First-principles data

At the r2SCAN on HSE06 geometries level, substitutional Zr on the Ga site (Zr_Ga) in 3C-gallium monophosphide (charge -1, spin 1, about Td symmetry, nucleus: Ga with 4 P at 2.33 to 2.37 Å, 3.91 Å from the atom with the most spin, mean of 12 alike) (remark: the isotropic part lacks core polarization; in a test radical the isotropic part was over 25% off the all-electron value) shows a ⁶⁹Ga isotropic hyperfine coupling of 122 MHz and a Ga-69 dipolar hyperfine constant A_dip (A∥ = A_iso + 2A_dip) of 1.92 MHz.
According to hybrid DFT (HSE06), a W interstitial defect (W_i) in wurtzite gallium mononitride [P63mc, No. 186] (charge +2, spin 1, about Cs symmetry, nucleus: Ga with 4 N at 1.89 to 2.05 Å and 1 Ga at 2.62 Å, 3.25 Å from the atom with the most spin, mean of 2 alike) (remark: the isotropic part lacks core polarization) has a ⁶⁹Ga isotropic hyperfine coupling of 32.8 MHz and a Ga-69 dipolar hyperfine constant A_dip (A∥ = A_iso + 2A_dip) of 1.56 MHz.
According to DD-PBE0 on HSE06 geometries, Ga on As's site next to S on As's site in zinc-blende GaAs [F-43m] (charge +1, spin 1, about Cs symmetry, nucleus: Ga with 3 As at 2.43 to 2.47 Å and 1 Ga at 2.52 Å, 2.52 Å from the atom with the most spin, mean of 2 alike) (remark: the ground state is unsure; the isotropic part lacks core polarization) has a ⁶⁹Ga isotropic hyperfine coupling of 124 MHz and a Ga-69 dipolar hyperfine constant A_dip (A∥ = A_iso + 2A_dip) of 26.1 MHz.
At the DD-PBE0 on HSE06 geometries level, the S-S pair (S_O–S_O) in beta-gallium sesquioxide [C2/m, No. 12] (charge +1, spin 1/2, on the O site with 3 Ga at a mean 1.91 Å and the O site with 3 Ga at a mean 1.91 Å, about Ci symmetry, nucleus: Ga with 3 O at 1.81 to 1.83 Å and 1 S at 2.22 Å, 2.22 Å from the atom with the most spin, mean of 2 alike) (remark: this charge is never the stable one; the isotropic part lacks core polarization) shows a ⁶⁹Ga isotropic hyperfine coupling of -27.3 MHz and a Ga-69 dipolar hyperfine constant A_dip (A∥ = A_iso + 2A_dip) of -1.37 MHz.